First-principles data

- ordered Cd₀.₂Hg₀.₈S [I4̄m2]: PBE formation energy -0.22 eV atom⁻¹
- Fe₂AsI [P4mm], sheet, 1 layer: MACE-MPA-0 (machine-learned potential) (remark: doubtful: it includes the strain energy of another functional's geometry) formation energy 0.17 eV atom⁻¹
- Y₂ScGaAlN₅ [Cm]: LDA (remark: doubtful: it includes the strain energy of another functional's geometry) formation energy -1.49 eV atom⁻¹
- Ga2AlAs2Sb [I-4m2]: PBEsol (remark: doubtful: it includes the strain energy of another functional's geometry) formation energy -0.25 eV atom⁻¹
- Ga₃AlAs₂N₂ [Pm]: PBEsol formation energy -0.37 eV atom⁻¹
- TaSnSe₄ [P2/m]: SevenNet-0 (machine-learned potential) (remark: doubtful: it includes the strain energy of another functional's geometry) formation energy -0.58 eV atom⁻¹
- Si₃GeN₄O₂ [P1]: SevenNet-0+D3(BJ) (machine-learned potential) formation energy -1.48 eV atom⁻¹
- InGa₂As₂Sb [P3m1]: r2SCAN+D3(BJ) (remark: doubtful: it includes the strain energy of another functional's geometry) formation energy -0.25 eV atom⁻¹
- In3GaSe2S4 [P1]: LDA formation energy -0.60 eV atom⁻¹
- HfZrAs4 [Pmn21]: MACE-MPA-0 (machine-learned potential) formation energy -0.78 eV atom⁻¹
- MnSnGe [P4/nmm]: SevenNet-0 (machine-learned potential) (remark: not the ground state) formation energy 0.02 eV atom⁻¹
- rhombohedral ZnIn2S4 [R3m]: PET-MAD-S 1.6+D3(BJ) (machine-learned potential) formation energy -0.85 eV atom⁻¹
- Sn₄S₅Te₂Se [Cm]: PBE formation energy -0.28 eV atom⁻¹
- Bi2Sb2Se3Te3 [C2/m]: revPBE+D3 (remark: doubtful: it includes the strain energy of another functional's geometry) formation energy -0.25 eV atom⁻¹
- La₅Y₃O₈H₈ [P4̄m2]: r2SCAN+rVV10 (remark: doubtful: it includes the strain energy of another functional's geometry) formation energy -2.49 eV atom⁻¹
- GeSb₂SeTe₃ [R3m]: r2SCAN+rVV10 (remark: doubtful: it includes the strain energy of another functional's geometry) formation energy -0.14 eV atom⁻¹